Calculated properties

| Crystal | Space group | System | Method | Result |
|---|---|---|---|---|
| BaMn2P2 | I4/mmm | - | r²SCAN, quasi-harmonic to first order | r2SCAN-calculated average linear thermal expansivity at T = 300 K 16.0 ppm/°C; linear thermal expansivity α averaged from 300 K to 1000 K using the r2SCAN meta-GGA 16.6 ppm/°C; average Grüneisen parameter at 300 K (r2SCAN) 1.44; constant-volume thermal pressure coefficient at 300 K from the r2SCAN functional 2.57 MPa/K |
| Fe2Pd5 | C2/c | - | r²SCAN | formation enthalpy -0.1 eV per atom |
| monoclinic Al2Mn3B2 | P2/m, no. 10 | - | r²SCAN | magnetic moment per atom 0.0 μB/atom |
| monoclinic Ti4LiO8 | Cm, no. 8 | double counting: fixed, kelvin: 600 | r²SCAN+DMFT at 600 K with a fixed double counting, paramagnetic | DMFT spectral gap in the paramagnetic state 0.0 eV; mass renormalisation factor within DMFT 1.28; max. long-lived local moment mz (DMFT, PM phase) 0.18 Bohr magnetons |